Simulation summary

formula & space group & system & theory & result \\
\hline
Tl6W2TeO18 & P321 & - & HSE06 & calculated band-gap energy (incl. SOC) 1.95 eV \\
Li24Hf12AsN23 & P31m & - & HSE06 & calculated band-gap energy (incl. SOC) 2.39 eV \\
PdTi7Si16O46(O2) & P2 & - & r2SCANh & calculated band-gap energy (incl. SOC) 2.62 eV; density 3.26 g cm⁻³; formation energy ΔE_cp relative to the most competing phases 89 meV/atom \\
Ca15Sn16TeO48 & P1 & - & B3LYP & calculated band-gap energy (incl. SOC) 2.63 eV; density 5.09 g cm⁻³; formation energy ΔE_cp relative to the most competing phases 42 meV/atom \\
BiRhHf15Ti7O48 & Cmm2 & - & r2SCANh & calculated band-gap energy (incl. SOC) 2.07 eV; formation energy ΔE_cp relative to the most competing phases 61 meV/atom \\
Sr7Bi2Sn23O32 & P1 & - & r2SCAN & calculated band-gap energy (incl. SOC) 0.56 eV \\
Pb8Ti15MoO40 & Cm & - & r2SCANh & calculated band-gap energy (incl. SOC) 1.33 eV; density 5.93 g cm⁻³ \\
Sr16Bi8Sc7RhO48 & P-1 & - & r2SCANh & calculated band-gap energy (incl. SOC) 1.90 eV; density 6.49 g cm⁻³; formation energy ΔE_cp relative to the most competing phases 4 meV/atom \\
Ca8PtGe15O40 & C2 & - & r2SCANh & calculated band-gap energy (incl. SOC) 3.97 eV; density 5.37 g cm⁻³; formation energy ΔE_cp relative to the most competing phases -1 meV/atom \\
Cd7ZnTe8 & F-43m & - & HSE06 & calculated band-gap energy (incl. SOC) 1.31 eV \\
Mg23OsMo8O48 & R3 & - & HSE06 & calculated band-gap energy (incl. SOC) 1.33 eV; density 4.53 g cm⁻³; formation energy ΔE_cp relative to the most competing phases 86 meV/atom \\
LaY3Al4O12 & Pm & - & HSE06 & calculated band-gap energy (incl. SOC) 6.78 eV \\
NaLiZn4Ta4F30 & P2/c & - & HSE06 & calculated band-gap energy (incl. SOC) 6.63 eV \\
ZnGa14GeN16 & Pmm2 & - & r2SCANh & calculated band-gap energy (incl. SOC) 2.56 eV; density 6.15 g cm⁻³; formation energy ΔE_cp relative to the most competing phases 21 meV/atom \\
K9Sb3H5F & P4mm & - & HSE06 & calculated band-gap energy (incl. SOC) 1.78 eV \\
Cs3InNb4W4O24 & P1 & - & r2SCAN+U & calculated band-gap energy (incl. SOC) 2.67 eV \\
Ba15V32Sb2O83(SeO3)15 & Pm & - & HSE06 & calculated band-gap energy (incl. SOC) 1.87 eV \\
TlBa4InTa2O12 & R-3 & - & HSE06 & calculated band-gap energy (incl. SOC) 4.57 eV \\
InAlO3 & P6_3/mmc & temperature: 300, carriers: electrons, doping: 19 & r2SCAN's bands with HSE06's correction to the gap (with spin-orbit coupling) & calculated band-gap energy (incl. SOC) 4.06 eV \\
TlLu17Ga18O54 & P3m1 & - & HSE06 & calculated band-gap energy (incl. SOC) 4.13 eV \\
Mg9HgAl4Se16 & P-3m1 & - & HSE06 & calculated band-gap energy (incl. SOC) 0.88 eV \\
Ag15CuGa8B8O32 & C2 & - & r2SCANh & calculated band-gap energy (incl. SOC) 1.02 eV; density 6.64 g cm⁻³; formation energy ΔE_cp relative to the most competing phases 90 meV/atom \\
CaMg7Si8As16 & P1 & - & HSE06 & calculated band-gap energy (incl. SOC) 2.06 eV \\
Cs8TaNbAs2S6 & P1 & - & HSE06+D3 & calculated band-gap energy (incl. SOC) 2.55 eV; density 4.46 g cm⁻³; formation energy ΔE_cp relative to the most competing phases 55 meV/atom \\